At the optB88-vdW level, SrRhZnAl2 [I4mm] shows a N(E) within ~0.2 eV of EF of 0.540 states/eV per atom.
According to r2SCAN, La2ZnSi [Fm-3m] (on the lattice of La2AgSi) has a N(E) within ~0.2 eV of EF of 0.616 states/eV per atom, an average electron speed at the Fermi level of 4.116 10⁵ m/s, a Drude plasma energy ħω_p averaged over directions of 3.794 eV and an orientation-averaged ρλ product of 19.66 10⁻¹⁶ Ω m².